r2SCAN run on Gd3Sn7 (space group Cmmm), (010) surface, ending in 2 Sn over GdSn finished: vacuum work function = 4.35 eV
r2SCAN run on NdNi4Cd (space group F-43m, cubic), (100)-oriented surface, terminated by 2 Ni, with Nd beneath finished: vacuum work function = 4.13 eV
r2SCAN run on Y3Mg2Ir2PdZn (space group Amm2, orthorhombic), (011)-oriented surface, Mg-terminated, with Ir beneath finished: vacuum work function = 3.71 eV
r2SCAN run on SrNiGe (space group Pnma, orthorhombic), (100)-oriented surface, Ge-terminated, with Sr beneath finished: vacuum work function = 3.03 eV
r2SCAN run on HfZr2NiIr2Ga3 (space group Amm2, orthorhombic), (011)-oriented surface, Ga-terminated, with ZrNiGa, Ga, Ir and Hf beneath finished: vacuum work function = 4.29 eV
r2SCAN run on TiPdGe (space group Pnma, orthorhombic), (100)-oriented surface, Ti-terminated, with Pd beneath finished: vacuum work function = 3.30 eV
r2SCAN run on UAu2Al (space group Pnma, orthorhombic), (010)-oriented surface, UAl-terminated, with Au beneath finished: vacuum work function = 3.33 eV
r2SCAN run on Fe3CoSi4 (space group R3, rhombohedral), (01-12)-oriented surface, terminated by half a layer of Si, with FeSi and Co beneath finished: vacuum work function = 4.68 eV
r2SCAN run on Hf3Mn2Ga6 (space group Pmmn, orthorhombic), (010)-oriented surface, HfGa4-terminated, with Ga beneath finished: vacuum work function = 4.42 eV
r2SCAN run on CaIr2Ge2 (space group I4/mmm, tetragonal), (001)-oriented surface, Ge-terminated, with 2 Ir beneath finished: vacuum work function = 4.73 eV
r2SCAN run on Ni3VTe2Se2 (space group Cmm2), (001) surface, ending in half a plane of Ni over 2 Se finished: vacuum work function = 4.45 eV
r2SCAN run on CaZnGe (space group P-6m2), (10-11) surface, ending in half a plane of Zn over Ca and 2 Ge finished: vacuum work function = 3.32 eV
r2SCAN run on Ag2CuGeS4 (space group I-4, tetragonal), (101)-oriented surface, terminated by half a layer of Ag, with S beneath finished: vacuum work function = 5.74 eV
r2SCAN run on CoNi5 (space group P4/mmm, tetragonal), (100)-oriented surface, terminated by half a layer of CoNi2, with 3 Ni beneath finished: vacuum work function = 4.47 eV
r2SCAN run on ErNi2B2 (space group C2/c, monoclinic), (11-1)-oriented surface, Er-terminated, with Ni beneath finished: vacuum work function = 2.86 eV
r2SCAN run on TmMn12 (space group I-4m2, tetragonal), (110)-oriented surface, terminated by 2 Mn, with 2 Mn and 2 Mn beneath finished: vacuum work function = 4.07 eV
r2SCAN run on K3Pt2O4 (space group Cmcm, orthorhombic), (110)-oriented surface, terminated by 2 K, with KO2 beneath finished: vacuum work function = 2.50 eV
r2SCAN run on LaIn3 (space group Pm-3m, cubic), (110)-oriented surface, LaIn-terminated, with 2 In beneath finished: vacuum work function = 2.99 eV
r2SCAN run on Y3HfRh4 (space group P4/mmm, tetragonal), (100)-oriented surface, terminated by half a layer of Rh, with Y3Hf beneath finished: vacuum work function = 3.74 eV
r2SCAN+rVV10 run on TiMo2Se4S2 (space group P3m1, trigonal), (0001)-oriented surface, Se-terminated, with Mo, Se and S beneath finished: vacuum work function = 5.47 eV
r2SCAN run on Nb2O3 (space group C2/c, monoclinic), (100)-oriented surface, O-terminated, with Nb beneath finished: vacuum work function = 4.10 eV
r2SCAN run on BaPdAuIn2 (space group P4/nmm, tetragonal), (001)-oriented surface, Ba-terminated, with In beneath finished: vacuum work function = 1.77 eV
r2SCAN run on SrAg2InGe (space group Imm2, orthorhombic), (103)-oriented surface, In-terminated, with Ge beneath finished: vacuum work function = 3.72 eV
r2SCAN run on YbB6 (space group Pm-3m, cubic), (111)-oriented surface, terminated by 3 B, with Yb beneath finished: vacuum work function = 4.67 eV [measured: YbB6 (Pm-3m): work function 3.13 eV (thermionic)]